First-principles data

Formula, Case, Theory, Remark, Result
amorphous Ga2O3, "Ga atom (bonded to 4 O; to 5 O without the defect; 2.23 Å from the defect) at an O vacancy (charge +2; the missing O was bonded to 3 Ga; nearest metals Ga at 2.1 Å, Ga at 2.1 Å, Ga at 2.2 Å, Ga at 3.1 Å and Ga at 3.1 Å)", LAK on r2SCAN geometries, such values missed their lab check; a learned potential made the glass, gallium-71 quadrupolar coupling C_Q 18.6 MHz
amorphous Ga-Zn-O with Ga:Zn = 5:1, "Ga atom (bonded to 5 O; to 4 O without the defect; 3.38 Å from the defect) at an O vacancy holding two H (charge 0; as two H on metals; the missing O was bonded to 3 Ga; nearest metals Ga at 1.7 Å, Ga at 1.9 Å, Ga at 2.1 Å, Zn at 2.9 Å and Ga at 3.0 Å)", HSE06 on r2SCAN geometries, such values missed their lab check; a learned potential made the glass, gallium-71 quadrupolar coupling C_Q 13.0 MHz
amorphous Ga-Zn oxide (Ga:Zn = 1:1), "Ga atom (with a share of the trapped electrons; neighbours O at 1.86, 1.93 and 2.02 Å; nearest metal Zn at 2.50 Å; 3.48 Å from the defect) at interstitial H (charge -1; as a hydroxyl; nearest metals Zn at 2.4 Å, Zn at 2.4 Å, Zn at 2.6 Å, Zn at 2.7 Å and Zn at 3.2 Å)", LAK on r2SCAN geometries, such values missed their lab check; a learned potential made the glass; metals trap two of the electrons; includes a lasting rearrangement of the glass, gallium-71 quadrupolar coupling C_Q -30.9 MHz; EFG asymmetry parameter η 0.64
amorphous phase of In-Ga-Zn-O with 1:4:1 cation stoichiometry, "Ga atom (bonded to 4 O; 3.50 Å from the defect) at an O vacancy (charge +2; the missing O was bonded to 1 Ga and 2 Zn; nearest metals Ga at 2.2 Å, Zn at 2.4 Å, Zn at 2.6 Å, Ga at 3.2 Å and Ga at 3.5 Å)", r2SCAN, such values missed their lab check; a learned potential made the glass; includes a lasting rearrangement of the glass, gallium-71 quadrupolar coupling C_Q 10.6 MHz; EFG asymmetry parameter η 0.88
low-density a-InGaZnO4 (ρ = 5.24 g/cm³), "Ga atom (bonded to 5 O; 3.65 Å from the defect) at an O vacancy with one H 2.5 Å away (charge -1; as H on metal; the missing O was bonded to 2 In and 2 Zn; the metals nearest to the vacant site are In at 1.7 Å, Zn at 1.8 Å, In at 2.1 Å, Zn at 2.3 Å and Ga at 3.4 Å)", r2SCAN, "such values missed their lab check; a learned potential made the glass; it may ionize in a larger cell; metals trap two of the electrons, and in HSE06 such forms are almost never as stable as charge +1", gallium-71 quadrupolar coupling C_Q 20.3 MHz; EFG asymmetry parameter η 0.40
amorphous In-Ga oxide (In:Ga = 2:1), "Ga atom (bonded to 5 O at 1.89 to 2.10 Å), defect-free, quenched sample 3", r2SCAN with semicore states, such values missed their lab check; a learned potential made the glass, gallium-71 quadrupolar coupling C_Q 26.7 MHz
amorphous In-Ga-O with In:Ga = 1:2, "Ga atom (bonded to 5 O; 3.28 Å from the defect) at an O vacancy holding one H (charge -1; as H on metal; the missing O was bonded to 3 Ga; nearest metals Ga at 1.9 Å, Ga at 2.1 Å, Ga at 2.4 Å, Ga at 2.7 Å and Ga at 3.4 Å)", HSE06 on r2SCAN geometries, "such values missed their lab check; a learned potential made the glass; it may ionize in a larger cell; metals trap two of the electrons, and in HSE06 such forms are almost never as stable as charge +1", gallium-71 quadrupolar coupling C_Q 22.0 MHz
amorphous phase of In-Ga-Zn-O with 2:3:1 cation stoichiometry, "Ga atom (bonded to 5 O at 1.83 to 1.99 Å), quenched sample no. 5, free of defects", r2SCAN with semicore states, such values missed their lab check; a learned potential made the glass, gallium-71 quadrupolar coupling C_Q 25.0 MHz
amorphous In-Ga-O with In:Ga = 1:5, "Ga atom (bonded to 5 O at 1.88 to 2.02 Å), quenched sample no. 4, free of defects", LAK on r2SCAN geometries, such values missed their lab check; a learned potential made the glass, gallium-71 quadrupolar coupling C_Q -7.6 MHz
amorphous Ga-Zn oxide (Ga:Zn = 2:1), "Ga atom (bonded to 4 O; 3.33 Å from the defect) at interstitial H (charge -1; as a hydroxyl; nearest metals Ga at 2.5 Å, Zn at 2.5 Å, Ga at 2.5 Å, Ga at 2.7 Å and Ga at 2.8 Å)", r2SCAN, such values missed their lab check; a learned potential made the glass; metals trap two of the electrons, gallium-71 quadrupolar coupling C_Q -7.5 MHz; EFG asymmetry parameter η 0.52
amorphous phase of In-Ga-Zn-O with 1:2:1 cation stoichiometry, "Ga atom (bonded to 5 O; 3.56 Å from the defect) at interstitial H (charge +1; as a hydroxyl; nearest metals Ga at 2.3 Å, In at 2.6 Å, Ga at 2.8 Å, Ga at 2.8 Å and Ga at 2.9 Å)", r2SCAN, "such values missed their lab check; a learned potential made the glass; the sign means little, as η is near 1", gallium-71 quadrupolar coupling C_Q 8.1 MHz; EFG asymmetry parameter η 0.94
amorphous In-Ga-O with In:Ga = 1:1, "Ga atom (with a share of the trapped electrons; neighbours O at 1.91, 1.93 and 1.94 Å; nearest metal Ga at 2.45 Å; 1.86 Å from the defect) at an O vacancy (charge 0; the missing O was bonded to 3 Ga; nearest metals Ga at 1.4 Å, Ga at 1.9 Å, Ga at 2.3 Å, In at 3.4 Å and Ga at 3.7 Å)", r2SCAN, such values missed their lab check; a learned potential made the glass, gallium-71 quadrupolar coupling C_Q -22.9 MHz; EFG asymmetry parameter η 0.53
amorphous phase of In-Ga-Zn-O with 1:3:6 cation stoichiometry, "Ga atom (bonded to 4 O; 3.34 Å from the defect) at an O vacancy (charge 0; the missing O was bonded to 1 Ga and 3 Zn; nearest metals Zn at 1.4 Å, Ga at 1.6 Å, Zn at 2.4 Å, Zn at 2.6 Å and Zn at 3.3 Å)", r2SCAN, such values missed their lab check; a learned potential made the glass; includes a lasting rearrangement of the glass, gallium-71 quadrupolar coupling C_Q 15.9 MHz; EFG asymmetry parameter η 0.69